DFT results

According to PBEsol, Tc2Al [I4/mmm] has a formation energy per atom of -0.40 eV per atom. According to Meep, on PBEsol, Hf2AsTe2 [R-3m] (gap: HSE06) has a mask-induced best-focus difference between two pitches of 7.0 nm and a dense-line contrast of the mask of 94.0 %. According to r2SCAN, tetragonal MgMnTe₂ [I4̄2d] has a maximum longitudinal piezoelectric coefficient d33 of 2.3 pC/N, a piezoelectric coefficient e33 along the direction of its maximum of 0.08 C/m², a largest transverse piezoelectric stress coefficient e31,f of a film clamped in plane of 0.09 C/m², a dh of 0.0 pC/N and a maximum shear piezoelectric coefficient of 4.9 pC/N. At the HSE06 level, orthorhombic TaNbO₅ [Pnma] shows a calculated electronic band gap of 3.98 eV. According to r2SCAN, tetragonal YZr₂N₃ [I4/mmm] has a formation energy per atom of -1.92 eV per atom. According to r2SCAN, orthorhombic ThRe₂Al₁₀ [Cmcm] has a volume per atom of 16.8 Å³ per atom. At the r2SCAN level, the (11-20) surface of Sc6OsBi2 [P-62m] shows an E_surf of 1.00 J/m^2. According to Boltzmann equation in r2SCAN, Zn2ZrO4 [P4322] has a ratio of coherence conductivity κc to total lattice thermal conductivity κL at room temperature (BTE with the r2SCAN functional) of 17.32 %, a κL,max/κL,min at room temperature (r2SCAN, BTE) of 1.15, a smallest eigenvalue of the κL tensor at room temperature (r2SCAN-BTE) of 3.40 W/m·K, a r2SCAN Boltzmann-equation mean phonon linewidth relative to frequency at room temperature of 4.43 % and a directionally averaged lattice contribution to the thermal conductivity at room temperature (DFT, r2SCAN) of 3.57 W/m·K. According to HSE06, tetragonal CuHg₂AlSe₄ [I4̄] has a lattice thermal conductivity along the most conductive direction at room temperature from the Boltzmann transport equation with HSE06 of 1.09 W/m·K. According to r2SCAN, the orthorhombic Y₃CBi (1 3 0) surface [Cmmm] has an E_surf of 0.96 J/m^2. According to r2SCAN, rhombohedral Li₆UO₆ [R3̄m] has a largest eigenvalue of κ_lat (r2SCAN, phonon BTE, T = 300 K) of 10.88 W/m·K. At the r2SCAN+rVV10 level, mayenite electride (Ca₆Al₇O₁₆) shows a bulk modulus of 107 GPa.